| Crystal | Functional | Remark | Valence offset (film less substrate) [eV] | Conduction offset (film less substrate) [eV] |
|---|---|---|---|---|
| trigonal La₂O₃ (0001)/CaZn₂P₂ (0001) junction | r2SCAN+rVV10 with HSE06 band edges | - | -3.07 | 0.71 |
| TiS₃ (101̄)/CuRhO₂ (101̄4) junction | r2SCAN+rVV10 with HSE06 band edges | - | 0.69 | -0.51 |
| GeAsSe (001)/PrN (100) junction | r2SCAN+rVV10 with HSE06 band edges | 4f levels left out | -1.54 | 0.32 |
| GeS (001)/ScTaO₄ (010) junction | r2SCAN+rVV10 with HSE06 band edges | - | 2.82 | -1.28 |